{"compound": "InTe", "system": "sheet, on the lattice of InSe", "method": "GGA-PBEsol", "E_vac − E_CBM [eV]": 3.52}
{"compound": "Co-Cu compound CoCu₂", "space_group": "P3̄m1, #164", "method": "GGA-PBE", "net magnetization [Bohr magnetons per atom]": 0.50}